Q: What does DFT (r2SCAN) give for BaSrPtCl [P21/m]?
A: The mean distance from the Cl site to its 6 nearest neighbours is 3.331 Å.

Q: What does DFT (r2SCAN) give for Rb2KTlCl4 [P2/m]?
A: The mean distance from the Cl site to its 6 nearest neighbours is 3.246 Å.